Computed values

monoclinic Mo1 O32 Y15 in Cm, #8
functional: r2SCAN meta-GGA
remark: the magnetic order is undecided
magnetic moment per atom: 0.02 Bohr magnetons per atom

hexagonal In1 Sr1 Y1 in P63/mmc, #194
functional: r2SCAN meta-GGA
magnetic moment per atom: 0.00 Bohr magnetons per atom

half-Heusler YNiBi in F-43m, #216
functional: r2SCAN meta-GGA
magnetic moment per atom: 0.00 Bohr magnetons per atom

triclinic Cr1 Hf16 O48 Zn15 in P1, #1
functional: r2SCAN meta-GGA
remark: the magnetic order is undecided
magnetic moment per atom: 0.05 Bohr magnetons per atom

orthorhombic Cl3 I3 Zr2 in Amm2, #38
functional: r2SCAN+rVV10
magnetic moment per atom: 0.00 Bohr magnetons per atom

orthorhombic Ge2 O6 Si1 in Ibam, #72
functional: r2SCAN meta-GGA
magnetic moment per atom: 0.00 Bohr magnetons per atom

CoTeO3 in Pnma
functional: r2SCAN+U+rVV10
magnetic moment per atom: 0.00 Bohr magnetons per atom

orthorhombic Ru1 Sb1 in Pnma, #62
functional: DFT (PBEsol)
magnetic moment per atom: 0.00 Bohr magnetons per atom

hexagonal P3 Y1 Zn3 in P63/mmc, #194
functional: r2SCAN meta-GGA
magnetic moment per atom: 0.00 Bohr magnetons per atom

cubic Bi1 Pt1 Ti6 in Pm-3, #200
functional: r2SCAN meta-GGA
remark: the magnetic order is undecided
magnetic moment per atom: 0.00 Bohr magnetons per atom

beta-Si3N4
functional: r2SCAN meta-GGA
magnetic moment per atom: 0.00 Bohr magnetons per atom

monoclinic Au1 Cd11 Hg12 O24 in C2/m, #12
functional: r2SCAN meta-GGA
remark: the magnetic order is undecided
magnetic moment per atom: 0.02 Bohr magnetons per atom

Cu8Hg3Ge4OsTe8S8 in Imm2
functional: r2SCAN meta-GGA
magnetic moment per atom: 0.00 Bohr magnetons per atom

rhombohedral Ca1 P2 Zr1 in R-3m, #166
functional: HSE06 hybrid DFT
magnetic moment per atom: 0.00 Bohr magnetons per atom

rhombohedral Fe3 Mn1 Zr2 in R-3m, #166
functional: r2SCAN meta-GGA
magnetic moment per atom: 1.18 Bohr magnetons per atom

orthorhombic Ho6 In1 Pd2 in Immm, #71
functional: r2SCAN meta-GGA
remark: 4f moments left out
magnetic moment per atom: 0.00 Bohr magnetons per atom

hexagonal B1 Co4 La1 in P6/mmm, #191
functional: r2SCAN meta-GGA
magnetic moment per atom: 0.71 Bohr magnetons per atom
expt.: saturation moment per atom 0.533 μB (CeCo4B type)

β-tin Ge in I41/amd, #141
functional: r2SCAN+rVV10
magnetic moment per atom: 0.00 Bohr magnetons per atom

cubic La1 Pt1 Si1 in P213, #198
functional: r2SCAN meta-GGA
magnetic moment per atom: 0.00 Bohr magnetons per atom

tetragonal C2 Fe1 Sc1 in P4/nmm, #129
functional: r2SCAN meta-GGA
magnetic moment per atom: 0.00 Bohr magnetons per atom

trigonal Ba24 Hf5 O36 Ru1 in P-3, #147
functional: r2SCAN meta-GGA
remark: the magnetic order is undecided
magnetic moment per atom: 0.03 Bohr magnetons per atom

cubic Au7 V1 in Fm-3m, #225
functional: r2SCAN+rVV10
magnetic moment per atom: 0.43 Bohr magnetons per atom

tetragonal C1 Pb2 Tb4 in I4/mmm, #139
functional: r2SCAN meta-GGA
remark: 4f moments left out
magnetic moment per atom: 0.00 Bohr magnetons per atom

Ni5Rh6 in P-1
functional: r2SCAN meta-GGA
magnetic moment per atom: 0.75 Bohr magnetons per atom

cubic B1 C4 Li1 N4 in P-43m, #215
functional: r2SCAN+rVV10
magnetic moment per atom: 0.00 Bohr magnetons per atom

tetragonal Lu16 O64 P1 V15 in I-4m2, #119
functional: r2SCAN meta-GGA
magnetic moment per atom: 0.00 Bohr magnetons per atom

tetragonal Ca1 Ga2 Ir2 in P4/nmm, #129
functional: r2SCAN meta-GGA
magnetic moment per atom: 0.00 Bohr magnetons per atom

monoclinic Ag3 Ca3 F18 La2 V1 in Pm, #6
functional: PBE0
magnetic moment per atom: 0.07 Bohr magnetons per atom

ZrPtCu4 in F-43m
functional: r2SCAN meta-GGA
magnetic moment per atom: 0.00 Bohr magnetons per atom

trigonal Cd1 Mg1 S1 Te1 in P3m1, #156
functional: HSE06 hybrid DFT
magnetic moment per atom: 0.00 Bohr magnetons per atom

YCrO4 in I41/amd
functional: r2SCAN+U
magnetic moment per atom: 0.17 Bohr magnetons per atom

monoclinic Na16 Rb8 Sb8 Se31 Te1 in Cm, #8
functional: HSEsol
magnetic moment per atom: 0.00 Bohr magnetons per atom